Compound, Space group, Case, Theory, Remark, Result
BaSrMgAs2, "Cmc2_1, #36", at 0.5 GPa, DFT (PBEsol), without LO-TO splitting, highest phonon wavenumber at q = 0 (without LO–TO splitting) 275 1/cm
CsIn4Cl5, "I4/m, #87", -, LAK, doubtful: it includes the strain energy of another functional's geometry, E_f -1.39 eV per atom
NaAgCdGeO4, I-4, -, DFT (PBEsol), -, elastic stiffness coefficient c13 69.79 GPa; elastic stiffness coefficient c33 110.6 GPa; elastic stiffness coefficient c44 10.85 GPa; ν_H 0.412; polycrystalline longitudinal sound velocity 4.452 km/s; S-wave velocity of the polycrystalline material 1.722 km/s
VInF3, "Pm-3m, #221", -, PBEsol+U, -, cell volume per atom 14.5 Å^3/atom
HgZn2SSe2, "Imm2, #44", -, DFT (PBEsol), -, lowest ω_opt(Γ) (< 0 if imaginary) 31.85 1/cm; average κ_L at room temperature 2.822 W m⁻¹ K⁻¹; average κ_L at room temperature (isotopically pure) 2.871 W m⁻¹ K⁻¹
Rb2VF4, "I4/mmm, #139", -, EV93, -, max. atomic spin moment m_s 2.692 Bohr magnetons
zinc-blende GaN, F-43m, +2.4% biaxial strain in the (110) plane, GFN1-xTB (tight binding), -, E_strained − E_unstrained 8.925 meV per atom; mean in-plane stress (negative in compression) 4.443 GPa
Hf2AgNi, Amm2, -, DFT (PBEsol), -, cell volume per atom 17.5 Å^3/atom